DFT results

According to HSE06-D3(BJ)//r2SCAN+rVV10, the etch step (*O)SiF3 + HF(g) + HF(g) → *OH + HF(g) + SiF4(g) (HF breaking the last Si-O back bond, with a second HF as the proton's relay; once the site has reacted with 2 HF) on amorphous SiO2 with 1.4 × 10¹⁴ free OH groups/cm² (initial coordination shell of the reacting Si: 3 F at 1.56, 1.57 and 1.58 Å plus 1 O at 1.59 Å, scissile bond 1.59 Å, supercell area 1.45 nm²) (remark: not checked against measurements; one patch of a glass that a learned potential made; one site of one small amorphous model; the surface is metastable, as it has a lower form) has a co-adsorption energy of both molecules before reaction (negative if bound) of -1.13 eV, a reaction energy (from the separated reactants to the separated products) of 0.11 eV, a reaction energy (from the separated reactants to the adsorbed products, before desorption) of -0.76 eV and a desorption energy of both gaseous products of 0.87 eV.